Calculated properties

HSE06 run on orthorhombic BaNa3As2 in Immm finished: calculated Eg = 1.46 eV
r2SCAN+rVV10 run on monoclinic C16H12O2 in P21 finished: calculated Eg = 2.44 eV
HSE06 run on monoclinic C5H4AgN2O6Re in P21/c finished: calculated Eg = 2.82 eV
HSE06 run on orthorhombic ZrPS in Immm finished: calculated Eg = 0.00 eV